a free-standing (111) film of 10 cation layers cut from polar orthorhombic (Pca21) Hf0.5Zr0.5O2, polar axis c, Hf and Zr in alternate planes, bare by r²SCAN+rVV10 (remark: not checked against measurements; includes the effect of the field from its faces' net charge) → surface excess stress per side of the slab, parallel to the 7.14 Å cell axis (negative if compressive) 1.56 N/m, excess stress per surface transverse to the 7.14 Å cell edge (positive values tensile) 2.20 N/m, absolute off-diagonal in-plane component of the excess stress tensor per face, with one axis along the 7.14 Å cell edge 0.30 N/m